Calculations on Ti substituting for Si at the coincidence interface of Si-terminated CoSi2(111) with β-Si3N4(0001) (one solute atom per 0.49 nm², matched at 4:1 surface cells, rotated by 0°, Si3N4 strained by -1.2% and -1.2%) with r2SCAN meta-GGA (remark: not checked against measurements; an idealized interface, with no sites tried inside the Si3N4; the fracture surfaces are metastable; includes a transfer of charge that parted faces wouldn't have) yield an energy of segregation to the Si3N4 free surface created by fracture, from a substitutional site in bulk CoSi2 (negative if exothermic) of 0.06 eV. With r2SCAN meta-GGA, we obtain for aluminum substituted for silicon at the coincidence interface between silicon-terminated CoSi2(111) and ruthenium (0001) (one solute atom per 0.86 nm², matched at 7:13 surface cells, rotated by 5.2°, Ru strained by 2% and 2%) (remark: not checked against measurements; an idealized interface, with no sites tried inside the Ru; the conductor would break within itself first) a free-surface segregation energy from a substitutional site in bulk CoSi2 (negative if bound) (solute on the Ru fracture surface) of 1.42 eV. With r2SCAN meta-GGA, we obtain for Cl substituting for Co at the coincidence interface of Si-terminated CoSi2(111) with Ti(0001) (one solute atom per 0.86 nm², matched at 7:12 surface cells, rotated by 10.9°, Ti strained by -2.2% and -2.2%) (remark: not checked against measurements; an idealized interface, with no sites tried inside the Ti; the partner has distorted; the fracture surfaces are metastable; a lower, rearranged form isn't counted; the host has moments that may be an artifact; the interface was relaxed in a higher electronic state; the conductor would break within itself first) a free-surface segregation energy from a substitutional site in bulk CoSi2 (negative if bound) (solute on the Ti fracture surface) of -5.65 eV. With r2SCAN meta-GGA, we obtain for Al substituting for Co at the coincidence interface of Si-terminated CoSi2(111) with N-terminated WC-type TaN(0001) (one solute atom per 0.86 nm², matched at 7:12 surface cells, rotated by 10.9°, TaN strained by -2.2% and -2.2%) (remark: not checked against measurements; an idealized interface, with no sites tried inside the TaN; a lower structure may exist; the clean interface may be only metastable; the conductor would break within itself first; the fracture surfaces are metastable) an energy of segregation to the TaN free surface created by fracture, from a substitutional site in bulk CoSi2 (negative if exothermic) of -3.26 eV.